First-principles data

BaHgO2 (P21212)
functional: PBEsol
remark: without LO-TO splitting
highest-frequency Γ mode without LO–TO splitting: 580 cm-1

Tl$_2$MgCl$_2$F$_2$ (#139)
functional: r2SCAN+rVV10
cell volume per atom: 20.5 Å³ per atom

Hf$_6$Be$_{15}$B$_8$ (#225)
functional: r2SCAN
net magnetization: 0.00 μ_B/atom

TiSnO$_3$ (#162)
functional: r2SCAN
cell volume per atom: 22.0 Å³ per atom

HfTi$_2$O$_3$ (#189)
functional: PET-OMAD
isochoric thermal pressure coefficient γ$_V$ (ML potential, 300 K): 4.29 MPa/K

GdCo4B4 (P42/n)
functional: r2SCAN
cell volume per atom: 10.1 Å³ per atom

AgAuBr4 (I4/mcm)
functional: r2SCAN
optical permittivity ε$_{opt}$: 7.74

LiMg2In3 (Pmma)
functional: r2SCAN
heat of formation: -0.21 eV per atom